First-principles data

With DFT-LDA, we obtain for ScRhCu2 [I4/mmm] a formation energy of -0.47 eV atom⁻¹.